Compound, Case, Theory, Remark, "Core-level Y 3d5/2 binding energy (from the vacuum level of the adsorbate-free surface, calibrated to one measured line) [eV]"
clean (111) facet of bixbyite-structured Y2O3, "surface Y atom (bonded to 5 O, and to F of the adsorbate; 1.2 Å below the adsorbate-free surface's top heavy atom) beside reacted hexafluoroacetylacetone (enol) (split into C5HF6O2 (on Y) and H (on O)), coverage 0.52 per nm²", HSE06 ΔSCF on r2SCAN+rVV10 geometries, "its lab check passed, but had no case like this; its calibration, in a metal, may not carry over; other products may be lower; less sure for a transition metal in a compound", 161.11